Relaxed structures from a DFT study of an adlayer of tmeda on Al-terminated NiAl(100)

They can include metastable forms and reference structures, such as a clean host or a free molecule. Learned potentials proposed many of the starting structures, and made any amorphous part.

A slab (Al48C12H32N4Ni36), relaxed in rev-vdW-DF2 with the first 48 atoms held:
132
Lattice="10.3862 0 0 -3.9947 9.5872 0 0 0 30" pbc="T T F"
Al 1.997 0.4 6
Al 5.992 1.198 6
Al -0.399 1.997 6
Al 3.595 2.796 6
Al 7.59 3.595 6
Al 1.198 4.394 6
Al 5.193 5.193 6
Al -1.198 5.992 6
Al 2.796 6.791 6
Al 6.791 7.59 6
Al 0.399 8.389 6
Al 4.394 9.188 6
Ni 0 0 7.44
Ni 3.995 0.799 7.44
Ni 7.989 1.598 7.44
Ni 1.598 2.397 7.44
Ni 5.593 3.196 7.44
Ni -0.799 3.995 7.44
Ni 3.196 4.794 7.44
Ni 7.19 5.593 7.44
Ni 0.799 6.392 7.44
Ni 4.794 7.19 7.44
Ni -1.598 7.989 7.44
Ni 2.397 8.788 7.44
Al 1.997 0.4 8.881
Al 5.992 1.198 8.881
Al -0.399 1.997 8.881
Al 3.595 2.796 8.881
Al 7.59 3.595 8.881
Al 1.198 4.394 8.881
Al 5.193 5.193 8.881
Al -1.198 5.992 8.881
Al 2.796 6.791 8.881
Al 6.791 7.59 8.881
Al 0.399 8.389 8.881
Al 4.394 9.188 8.881
Ni 0 0 10.321
Ni 3.995 0.799 10.321
Ni 7.989 1.598 10.321
Ni 1.598 2.397 10.321
Ni 5.593 3.196 10.321
Ni -0.799 3.995 10.321
Ni 3.196 4.794 10.321
Ni 7.19 5.593 10.321
Ni 0.799 6.392 10.321
Ni 4.794 7.19 10.321
Ni -1.598 7.989 10.321
Ni 2.397 8.788 10.321
Al 2.016 0.399 11.74
Al -0.41 2.007 11.732
Al 7.585 3.587 11.748
Al 6.006 1.161 11.792
Al 3.631 2.809 11.77
Al 1.174 4.457 11.784
Al 5.187 5.188 11.782
Al -1.179 6.011 11.785
Al 2.775 6.797 11.795
Al 6.792 7.559 11.769
Al 0.419 8.373 11.806
Al 4.354 9.178 11.787
Ni 1.607 2.452 13.059
Ni 6.388 9.58 13.127
Ni 4.012 0.791 13.259
Ni 8.028 1.636 13.255
Ni 5.646 3.15 13.252
Ni -0.863 3.974 13.262
Ni 3.148 4.812 13.295
Ni 7.224 5.502 13.266
Ni 4.739 7.186 13.268
Ni -1.591 8.064 13.284
Ni 0.883 6.468 13.48
Ni 2.362 8.686 13.452
Al 1.938 0.522 14.543
Al -0.31 1.972 14.542
Al -1.195 6.015 14.527
Al 6.771 7.58 14.539
Al 6.029 1.18 14.602
Al 3.577 2.791 14.614
Al 1.144 4.317 14.623
Al 5.215 5.144 14.554
Al 4.451 9.235 14.606
Al 7.592 3.555 14.74
Al 2.9 6.719 14.809
Al 0.291 8.485 14.771
H -0.91 2.435 16.921
H -1.801 7.401 16.942
H 0.542 6.593 16.982
H 2.481 8.65 17.018
N 7.693 3.527 17.082
H 7.604 5.616 17.13
H 5.189 6.292 17.062
N 3.105 6.679 17.1
H 4.76 8.01 17.148
N -0.051 8.582 17.093
H -2.094 9.143 17.093
H 8.033 1.468 17.213
H 5.888 2.447 17.218
H 5.71 4.205 17.244
H -1.121 4.931 17.212
H 3.65 1.065 17.317
H 3.458 4.612 17.309
H 1.752 5.05 17.408
C -1.46 8.314 17.444
H 5.335 0.547 17.502
C 8.55 2.39 17.525
C 4.489 7.008 17.515
C 6.327 3.373 17.612
C 8.227 4.816 17.557
C 0.761 7.46 17.629
C 2.253 7.768 17.642
C 4.298 0.278 17.732
C 2.763 5.369 17.699
H 0.925 2.17 17.753
H -1.56 8.206 18.544
H 4.564 6.976 18.62
H 6.318 3.369 18.719
H 8.206 4.88 18.661
H 0.411 7.218 18.652
H 2.582 7.99 18.676
H 4.16 0.211 18.831
C 0.954 2.316 18.845
H 2.838 5.426 18.803
C 8.927 2.336 19.007
H 1.865 2.887 19.079
H 1.038 1.313 19.33
H 9.01 1.261 19.305
N -0.216 3.049 19.315
H 8.125 2.761 19.632
C -0.11 3.326 20.738
H 0.813 3.892 20.936
H -0.965 3.934 21.069
H -0.082 2.399 21.358

A slab (Al48C18H48N6Ni36), relaxed in rev-vdW-DF2 with the first 48 atoms held:
156
Lattice="10.3862 0 0 -3.9947 9.5872 0 0 0 30" pbc="T T F"
Al 1.997 0.4 6
Al 5.992 1.198 6
Al -0.399 1.997 6
Al 3.595 2.796 6
Al 7.59 3.595 6
Al 1.198 4.394 6
Al 5.193 5.193 6
Al -1.198 5.992 6
Al 2.796 6.791 6
Al 6.791 7.59 6
Al 0.399 8.389 6
Al 4.394 9.188 6
Ni 0 0 7.44
Ni 3.995 0.799 7.44
Ni 7.989 1.598 7.44
Ni 1.598 2.397 7.44
Ni 5.593 3.196 7.44
Ni -0.799 3.995 7.44
Ni 3.196 4.794 7.44
Ni 7.19 5.593 7.44
Ni 0.799 6.392 7.44
Ni 4.794 7.19 7.44
Ni -1.598 7.989 7.44
Ni 2.397 8.788 7.44
Al 1.997 0.4 8.881
Al 5.992 1.198 8.881
Al -0.399 1.997 8.881
Al 3.595 2.796 8.881
Al 7.59 3.595 8.881
Al 1.198 4.394 8.881
Al 5.193 5.193 8.881
Al -1.198 5.992 8.881
Al 2.796 6.791 8.881
Al 6.791 7.59 8.881
Al 0.399 8.389 8.881
Al 4.394 9.188 8.881
Ni 0 0 10.321
Ni 3.995 0.799 10.321
Ni 7.989 1.598 10.321
Ni 1.598 2.397 10.321
Ni 5.593 3.196 10.321
Ni -0.799 3.995 10.321
Ni 3.196 4.794 10.321
Ni 7.19 5.593 10.321
Ni 0.799 6.392 10.321
Ni 4.794 7.19 10.321
Ni -1.598 7.989 10.321
Ni 2.397 8.788 10.321
Al -0.398 2.002 11.746
Al 5.195 5.198 11.746
Al 0.401 8.393 11.746
Al 2.001 0.4 11.774
Al 6.001 1.214 11.787
Al 3.582 2.777 11.774
Al 7.594 3.596 11.774
Al 1.207 4.41 11.787
Al -1.212 5.973 11.774
Al 2.8 6.791 11.774
Al 6.8 7.606 11.787
Al 4.381 9.168 11.774
Ni 10.338 0.049 13.239
Ni 5.545 3.244 13.239
Ni 0.751 6.44 13.239
Ni 4.033 0.727 13.306
Ni 8.069 1.594 13.263
Ni 1.531 2.415 13.252
Ni -0.76 3.923 13.306
Ni 3.276 4.79 13.263
Ni 7.124 5.611 13.252
Ni 4.832 7.119 13.306
Ni -1.517 7.985 13.263
Ni 2.33 8.806 13.251
Al 1.973 0.398 14.544
Al 7.566 3.594 14.545
Al 2.772 6.789 14.544
Al 6.044 1.265 14.611
Al 3.548 2.741 14.565
Al 1.251 4.46 14.611
Al -1.246 5.937 14.565
Al 6.843 7.656 14.611
Al 4.346 9.132 14.565
Al -0.378 1.98 14.747
Al 5.215 5.176 14.747
Al 0.421 8.372 14.747
H 5.563 3.095 16.894
H 0.77 6.291 16.893
H 6.359 9.486 16.892
N -0.36 1.964 17.095
N 5.233 5.16 17.095
N 0.44 8.356 17.095
H 5.927 0.253 17.153
H 3.592 0.69 17.176
H 1.746 1.785 17.244
H 8.002 2.552 17.245
H 1.134 3.447 17.154
H -1.201 3.886 17.177
H 7.339 4.983 17.244
H 3.208 5.747 17.244
H 6.726 6.644 17.153
H 4.391 7.081 17.176
H 2.546 8.179 17.244
H -1.585 8.942 17.244
H 8.713 0.349 17.343
H 3.921 3.544 17.343
H -0.872 6.74 17.343
C 9.773 0.568 17.557
C 0.943 2.45 17.589
C 8.989 2.889 17.602
C 4.981 3.764 17.557
C 6.535 5.648 17.589
C 4.195 6.084 17.601
C 0.188 6.96 17.557
C 1.742 8.844 17.589
C -0.598 9.28 17.602
H 0.936 2.522 18.691
H 9.013 2.93 18.706
H 6.529 5.72 18.691
H 4.219 6.125 18.705
H 1.736 8.916 18.691
H -0.574 9.321 18.705
C 10.156 0.191 18.986
C 5.364 3.388 18.988
C 0.571 6.584 18.987
H 0.855 0.327 19.124
H 5.182 2.286 19.072
H 6.448 3.526 19.126
H 0.39 5.481 19.072
H 1.655 6.721 19.126
H 5.979 8.676 19.07
H 7.567 0.884 19.184
H 2.773 4.078 19.182
H -2.02 7.273 19.183
C 8.062 0.596 20.121
N 9.481 0.908 20.067
C 3.267 3.791 20.12
N 4.686 4.105 20.068
C -1.525 6.986 20.12
N -0.106 7.3 20.068
H 3.084 2.702 20.287
H -1.708 5.897 20.287
H 3.882 9.094 20.287
H 7.587 1.155 20.941
H 2.791 4.351 20.939
H -2.001 7.545 20.94
C 10.121 0.625 21.343
H 0.796 0.915 21.3
C 5.325 3.824 21.343
H 6.386 4.115 21.302
C 0.534 7.019 21.343
H 1.594 7.31 21.301
H 5.273 2.743 21.618
H 0.481 5.938 21.618
H 6.073 9.132 21.616
H 9.634 1.203 22.142
H 4.837 4.402 22.142
H 0.045 7.597 22.141

A slab (Al48C18H48N6Ni36), relaxed in rev-vdW-DF2 with the first 48 atoms held:
156
Lattice="10.3862 0 0 -3.9947 9.5872 0 0 0 30" pbc="T T F"
Al 1.997 0.4 6
Al 5.992 1.198 6
Al -0.399 1.997 6
Al 3.595 2.796 6
Al 7.59 3.595 6
Al 1.198 4.394 6
Al 5.193 5.193 6
Al -1.198 5.992 6
Al 2.796 6.791 6
Al 6.791 7.59 6
Al 0.399 8.389 6
Al 4.394 9.188 6
Ni 0 0 7.44
Ni 3.995 0.799 7.44
Ni 7.989 1.598 7.44
Ni 1.598 2.397 7.44
Ni 5.593 3.196 7.44
Ni -0.799 3.995 7.44
Ni 3.196 4.794 7.44
Ni 7.19 5.593 7.44
Ni 0.799 6.392 7.44
Ni 4.794 7.19 7.44
Ni -1.598 7.989 7.44
Ni 2.397 8.788 7.44
Al 1.997 0.4 8.881
Al 5.992 1.198 8.881
Al -0.399 1.997 8.881
Al 3.595 2.796 8.881
Al 7.59 3.595 8.881
Al 1.198 4.394 8.881
Al 5.193 5.193 8.881
Al -1.198 5.992 8.881
Al 2.796 6.791 8.881
Al 6.791 7.59 8.881
Al 0.399 8.389 8.881
Al 4.394 9.188 8.881
Ni 0 0 10.321
Ni 3.995 0.799 10.321
Ni 7.989 1.598 10.321
Ni 1.598 2.397 10.321
Ni 5.593 3.196 10.321
Ni -0.799 3.995 10.321
Ni 3.196 4.794 10.321
Ni 7.19 5.593 10.321
Ni 0.799 6.392 10.321
Ni 4.794 7.19 10.321
Ni -1.598 7.989 10.321
Ni 2.397 8.788 10.321
Al -0.403 1.995 11.745
Al 5.19 5.191 11.745
Al 0.396 8.386 11.745
Al 1.997 0.396 11.771
Al 6.004 1.22 11.77
Al 3.586 2.783 11.789
Al 7.59 3.592 11.771
Al 1.211 4.416 11.77
Al -1.208 5.978 11.789
Al 2.796 6.787 11.771
Al 6.803 7.612 11.77
Al 4.384 9.174 11.789
Ni 1.535 2.419 13.226
Ni 7.128 5.614 13.226
Ni 2.333 8.81 13.226
Ni 10.338 0.057 13.27
Ni 4.033 0.736 13.265
Ni 8.072 1.593 13.29
Ni 5.544 3.252 13.271
Ni -0.76 3.932 13.264
Ni 3.278 4.789 13.291
Ni 0.751 6.448 13.27
Ni 4.832 7.128 13.264
Ni -1.516 7.985 13.29
Al 1.995 0.427 14.535
Al 7.588 3.623 14.534
Al 2.794 6.819 14.535
Al 6.036 1.256 14.55
Al 3.543 2.731 14.63
Al 1.242 4.452 14.551
Al -1.25 5.926 14.63
Al 6.834 7.648 14.55
Al 4.342 9.122 14.63
Al -0.38 1.993 14.744
Al 5.213 5.189 14.743
Al 0.418 8.384 14.743
H 0.596 0.139 16.913
H 6.19 3.335 16.912
H 1.406 6.538 16.911
H 5.354 0.669 17.127
N -0.379 1.986 17.078
H 0.578 3.857 17.131
N 5.218 5.183 17.077
H 6.177 7.053 17.129
N 0.418 8.377 17.076
H 2.991 0.339 17.179
H 7.904 1.9 17.205
H 1.68 2.463 17.238
H 8.597 3.546 17.179
H 3.115 5.1 17.206
H 7.277 5.657 17.235
H 3.81 6.745 17.18
H -1.685 8.276 17.203
H 2.473 8.871 17.236
H 9.276 0.032 17.278
H 4.484 3.23 17.278
H -0.299 6.418 17.279
C -0.192 0.582 17.549
C 5.403 3.779 17.548
C 0.616 6.976 17.548
C 8.727 2.527 17.582
C 0.706 2.854 17.572
C 3.938 5.726 17.583
C 6.304 6.05 17.57
C -0.867 8.909 17.581
C 1.495 9.255 17.57
H 8.73 2.546 18.685
H 0.669 2.941 18.674
H 3.942 5.745 18.686
H 6.269 6.136 18.673
H -0.864 8.926 18.684
H 1.458 9.342 18.672
H 7.937 0.055 18.988
C 0.211 0.344 19.003
H 3.146 3.254 18.988
C 5.807 3.54 19.001
H -1.632 6.424 18.993
C 1.023 6.742 19.001
H 6.031 2.446 19.082
H 1.257 5.65 19.083
H -3.558 8.838 19.084
H 1.16 0.861 19.219
H 6.756 4.056 19.217
H 1.969 7.266 19.215
N 9.635 0.742 20.03
C 3.626 3.146 19.969
N 4.845 3.938 20.03
C -1.15 6.327 19.975
N 0.06 7.134 20.03
C 4.422 9.536 19.969
H 3.819 2.059 20.138
H 4.616 8.449 20.141
H -0.944 5.244 20.151
H 7.707 0.299 20.734
H 2.917 3.496 20.735
H -1.862 6.673 20.74
C -0.147 0.657 21.35
C 5.451 3.85 21.349
C 0.669 7.059 21.348
H 0.741 1.305 21.397
H 6.34 4.497 21.396
H 1.55 7.717 21.391
H 5.767 2.811 21.604
H 0.998 6.025 21.608
H -3.824 9.205 21.607
H 9.522 0.993 22.112
H 4.734 4.186 22.113
H -0.05 7.39 22.112

A slab (Al48C18H48N6Ni36), relaxed in rev-vdW-DF2 with the first 48 atoms held:
156
Lattice="10.3862 0 0 -3.9947 9.5872 0 0 0 30" pbc="T T F"
Al 1.997 0.4 6
Al 5.992 1.198 6
Al -0.399 1.997 6
Al 3.595 2.796 6
Al 7.59 3.595 6
Al 1.198 4.394 6
Al 5.193 5.193 6
Al -1.198 5.992 6
Al 2.796 6.791 6
Al 6.791 7.59 6
Al 0.399 8.389 6
Al 4.394 9.188 6
Ni 0 0 7.44
Ni 3.995 0.799 7.44
Ni 7.989 1.598 7.44
Ni 1.598 2.397 7.44
Ni 5.593 3.196 7.44
Ni -0.799 3.995 7.44
Ni 3.196 4.794 7.44
Ni 7.19 5.593 7.44
Ni 0.799 6.392 7.44
Ni 4.794 7.19 7.44
Ni -1.598 7.989 7.44
Ni 2.397 8.788 7.44
Al 1.997 0.4 8.881
Al 5.992 1.198 8.881
Al -0.399 1.997 8.881
Al 3.595 2.796 8.881
Al 7.59 3.595 8.881
Al 1.198 4.394 8.881
Al 5.193 5.193 8.881
Al -1.198 5.992 8.881
Al 2.796 6.791 8.881
Al 6.791 7.59 8.881
Al 0.399 8.389 8.881
Al 4.394 9.188 8.881
Ni 0 0 10.321
Ni 3.995 0.799 10.321
Ni 7.989 1.598 10.321
Ni 1.598 2.397 10.321
Ni 5.593 3.196 10.321
Ni -0.799 3.995 10.321
Ni 3.196 4.794 10.321
Ni 7.19 5.593 10.321
Ni 0.799 6.392 10.321
Ni 4.794 7.19 10.321
Ni -1.598 7.989 10.321
Ni 2.397 8.788 10.321
Al -0.4 1.999 11.745
Al 5.192 5.195 11.745
Al 0.399 8.391 11.745
Al 2 0.398 11.773
Al 6.002 1.217 11.781
Al 3.583 2.779 11.779
Al 7.592 3.594 11.773
Al 1.208 4.412 11.781
Al -1.211 5.975 11.779
Al 2.799 6.79 11.773
Al 6.801 7.608 11.781
Al 4.382 9.17 11.779
Ni 1.533 2.417 13.239
Ni 5.543 3.246 13.249
Ni 7.126 5.612 13.239
Ni 0.75 6.441 13.25
Ni 2.332 8.809 13.238
Ni 10.337 0.05 13.25
Ni 4.033 0.729 13.293
Ni 8.072 1.594 13.274
Ni -0.761 3.925 13.292
Ni 3.277 4.79 13.274
Ni 4.833 7.12 13.293
Ni -1.515 7.986 13.274
Al 1.979 0.409 14.54
Al 7.572 3.605 14.54
Al 2.779 6.801 14.54
Al 6.042 1.26 14.59
Al 3.544 2.737 14.586
Al 1.248 4.456 14.59
Al -1.249 5.933 14.587
Al 6.841 7.651 14.59
Al 4.343 9.128 14.586
Al -0.376 1.984 14.746
Al 5.216 5.178 14.745
Al 0.423 8.374 14.745
H 5.789 3.147 16.891
H 1 6.345 16.892
H -3.807 9.538 16.89
N -0.366 1.965 17.091
N 5.226 5.159 17.091
N 0.434 8.357 17.091
H 5.747 0.41 17.159
H 3.367 0.581 17.175
H 7.942 2.321 17.235
H 0.959 3.6 17.16
H -1.421 3.781 17.175
H 3.146 5.506 17.235
H 6.544 6.799 17.16
H 4.163 6.97 17.176
H -1.645 8.704 17.234
H 8.894 0.211 17.321
H 1.747 2.014 17.253
H 4.107 3.4 17.32
H 7.338 5.216 17.255
H -0.683 6.597 17.319
H 2.547 8.415 17.254
C 9.918 0.55 17.551
C 0.873 2.588 17.593
C 8.883 2.766 17.596
C 5.13 3.743 17.551
C 6.462 5.787 17.593
C 4.085 5.955 17.597
C 0.339 6.941 17.552
C 1.67 8.986 17.593
C -0.707 9.152 17.596
H 0.85 2.66 18.695
H 8.901 2.805 18.7
H 6.438 5.859 18.696
H 4.103 5.994 18.7
H 1.647 9.058 18.695
H -0.69 9.192 18.7
C -0.065 0.215 18.986
C 5.532 3.41 18.986
C 0.739 6.609 18.988
H 0.996 0.469 19.142
H 7.674 0.648 19.131
H 5.476 2.294 19.065
H 6.59 3.671 19.146
H 2.882 3.831 19.124
H 0.686 5.492 19.066
H 1.797 6.871 19.149
H -1.911 7.027 19.119
H 6.264 8.686 19.065
C 8.172 0.397 20.076
N 9.555 0.847 20.059
C 3.378 3.58 20.07
N 4.758 4.036 20.058
C -1.417 6.776 20.067
N -0.037 7.234 20.058
H 3.298 2.476 20.22
H -1.496 5.672 20.216
H 4.093 8.881 20.229
H 7.627 0.901 20.889
H 2.828 4.079 20.883
H -1.969 7.274 20.878
C -0.193 0.611 21.344
H 0.834 1.005 21.329
C 5.393 3.801 21.345
H 6.42 4.198 21.334
C 0.596 6.999 21.346
H 1.621 7.398 21.337
H 5.446 2.716 21.602
H 0.649 5.914 21.602
H 6.248 9.114 21.602
H 9.634 1.125 22.139
H 4.83 4.311 22.139
H 0.03 7.509 22.139

A slab (Al48C18H48N6Ni36), relaxed in rev-vdW-DF2 with the first 48 atoms held:
156
Lattice="10.3862 0 0 -3.9947 9.5872 0 0 0 30" pbc="T T F"
Al 1.997 0.4 6
Al 5.992 1.198 6
Al -0.399 1.997 6
Al 3.595 2.796 6
Al 7.59 3.595 6
Al 1.198 4.394 6
Al 5.193 5.193 6
Al -1.198 5.992 6
Al 2.796 6.791 6
Al 6.791 7.59 6
Al 0.399 8.389 6
Al 4.394 9.188 6
Ni 0 0 7.44
Ni 3.995 0.799 7.44
Ni 7.989 1.598 7.44
Ni 1.598 2.397 7.44
Ni 5.593 3.196 7.44
Ni -0.799 3.995 7.44
Ni 3.196 4.794 7.44
Ni 7.19 5.593 7.44
Ni 0.799 6.392 7.44
Ni 4.794 7.19 7.44
Ni -1.598 7.989 7.44
Ni 2.397 8.788 7.44
Al 1.997 0.4 8.881
Al 5.992 1.198 8.881
Al -0.399 1.997 8.881
Al 3.595 2.796 8.881
Al 7.59 3.595 8.881
Al 1.198 4.394 8.881
Al 5.193 5.193 8.881
Al -1.198 5.992 8.881
Al 2.796 6.791 8.881
Al 6.791 7.59 8.881
Al 0.399 8.389 8.881
Al 4.394 9.188 8.881
Ni 0 0 10.321
Ni 3.995 0.799 10.321
Ni 7.989 1.598 10.321
Ni 1.598 2.397 10.321
Ni 5.593 3.196 10.321
Ni -0.799 3.995 10.321
Ni 3.196 4.794 10.321
Ni 7.19 5.593 10.321
Ni 0.799 6.392 10.321
Ni 4.794 7.19 10.321
Ni -1.598 7.989 10.321
Ni 2.397 8.788 10.321
Al -0.394 1.996 11.726
Al 0.39 8.394 11.739
Al 1.999 0.396 11.789
Al 6 1.215 11.779
Al 3.586 2.782 11.781
Al 7.582 3.602 11.765
Al 1.216 4.412 11.784
Al 5.199 5.19 11.766
Al -1.208 5.974 11.778
Al 2.807 6.785 11.755
Al 6.799 7.606 11.776
Al 4.38 9.165 11.779
Ni 10.333 0.071 13.243
Ni 8.071 1.602 13.226
Ni 1.525 2.409 13.242
Ni -0.756 3.919 13.233
Ni 0.769 6.455 13.239
Ni 2.308 8.787 13.235
Ni 4.031 0.75 13.274
Ni 5.545 3.224 13.29
Ni 3.268 4.776 13.288
Ni 7.148 5.627 13.282
Ni 4.843 7.126 13.31
Ni -1.522 7.964 13.268
Al 7.599 3.597 14.517
Al 2.789 6.792 14.487
Al 1.986 0.402 14.594
Al 6.07 1.226 14.588
Al 3.523 2.732 14.595
Al 1.219 4.456 14.615
Al -1.192 5.903 14.595
Al 6.839 7.685 14.562
Al 4.326 9.153 14.582
Al -0.385 1.985 14.738
Al 5.228 5.169 14.742
Al 0.374 8.406 14.737
H 5.951 3.174 16.888
N 5.295 5.162 17.037
H 2.435 8.174 17.04
H -3.717 9.536 16.964
H 5.334 0.704 17.114
N -0.402 1.922 17.088
H 1.479 6.659 17.105
H 4.164 6.926 17.098
H 6.533 6.863 17.07
H -1.73 8.299 17.077
N 0.355 8.433 17.062
H 8.926 0.114 17.174
H 7.902 2.224 17.179
H 0.92 3.561 17.192
H -1.498 3.715 17.156
H 7.406 5.319 17.187
H 3.209 5.415 17.175
H -0.892 6.754 17.171
H 3.562 0.797 17.284
H 1.7 1.968 17.313
H 4.256 3.361 17.299
C 9.895 0.504 17.536
C 5.262 3.754 17.531
C 4.122 5.915 17.532
C 6.505 5.855 17.519
C 1.556 7.687 17.491
C 4.455 0.223 17.577
C 0.819 2.551 17.625
C 8.819 2.695 17.567
C -0.885 7.784 17.573
H -0.018 5.41 18.573
H 4.131 5.971 18.633
H 6.484 5.952 18.62
H 1.639 7.672 18.59
H 4.581 0.224 18.676
H 7.443 0.307 18.73
H 0.769 2.628 18.727
H 8.8 2.717 18.671
C 10.112 0.181 19.012
C 5.663 3.487 18.98
H 2.983 3.738 19.049
H 5.694 2.375 19.092
H 6.696 3.831 19.15
C -1.148 7.8 19.079
H 6.168 8.651 19.072
H -2.197 7.438 19.212
H 0.714 0.545 19.339
H -1.142 8.837 19.454
C -0.293 5.6 19.62
C 7.812 0.083 19.741
H -1.31 5.171 19.791
N -0.238 7.022 19.922
H 3.843 8.561 19.858
N 9.118 0.688 19.959
C 3.474 3.543 20.012
N 4.824 4.084 20.019
H 3.457 2.441 20.191
H 0.417 5.058 20.263
H 7.089 0.489 20.465
H 2.879 4.028 20.801
C 9.566 0.462 21.325
C 5.444 3.917 21.324
H 6.442 4.38 21.326
C -0.527 7.261 21.326
H 0.143 0.968 21.491
H 5.561 2.843 21.606
H -1.56 6.945 21.608
H -0.425 8.333 21.553
H 5.705 8.966 21.556
H 8.83 0.873 22.032
H 0.183 6.704 21.954
H 4.831 4.407 22.094
